Simulation summary

According to DFT (r2SCAN), AuSbSn$_{4}$ (space group Cmcm, #63) has an average net Bader charge per Au atom of -0.77 e, an average net Bader charge per Sn atom of 0.21 e and an average net Bader charge per Sb atom of -0.05 e.
According to DFT (r2SCAN), lithium ytterbium oxide (space group I4$_{1}$/amd, #141) has an average net Bader charge per Li atom of 0.91 e, an average net Bader charge per Yb atom of 2.09 e and an average net Bader charge per O atom of -1.50 e.
According to DFT (r2SCAN), FeLa$_{2}$ (space group Pnma, #62) has an average net Bader charge per La atom of 0.79 e and an average net Bader charge per Fe atom of -1.58 e.
At the r2SCAN+rVV10 level, C$_{8}$H$_{11}$N$_{3}$O$_{4}$Zn (space group P$\bar{1}$, #2) shows an average net Bader charge per Zn atom of 1.37 e, an average net Bader charge per C atom of 0.75 e, an average net Bader charge per O atom of -1.27 e, an average net Bader charge per N atom of -1.31 e and an average net Bader charge per H atom of 0.15 e.
According to r2SCAN+U, LaMgNiFeO6 (space group Pc) has an average net Bader charge per La atom of 2.17 e, an average net Bader charge per Mg atom of 1.77 e, an average net Bader charge per Ni atom of 1.39 e, an average net Bader charge per Fe atom of 1.96 e and an average net Bader charge per O atom of -1.22 e.
At the DFT (r2SCAN) level, CsEuF$_{6}$Rb$_{2}$ (space group C2/m, #12) shows an average net Bader charge per Cs atom of 0.92 e, an average net Bader charge per Rb atom of 0.91 e, an average net Bader charge per Eu atom of 2.26 e and an average net Bader charge per F atom of -0.83 e.
According to DFT (r2SCAN), AgPd$_{3}$Ti$_{2}$ (space group P4/mmm, #123) has an average net Bader charge per Ti atom of 1.51 e, an average net Bader charge per Pd atom of -0.99 e and an average net Bader charge per Ag atom of -0.04 e.
At the r2SCAN+rVV10 level, Cs2Mg3SiAs4 (space group C222) shows an average net Bader charge per Cs atom of 0.77 e, an average net Bader charge per Mg atom of 1.59 e, an average net Bader charge per Si atom of 0.82 e and an average net Bader charge per As atom of -1.78 e.